Simulation summary

When Mo-substituted α-Ga₂O₃ (R-3c) ([Mo] = 2.6×10²¹ cm⁻³, 6.25% of Ga sites) (periodic array of neutral dopants, at the undoped r2SCAN lattice, no spin-orbit coupling) is calculated with LAK on r2SCAN geometries (remark: not checked against measurements), the CBM weight on Mo is 1.1 % and the difference in conduction band edge energy between spin channels (minority minus majority) is 0.053 eV.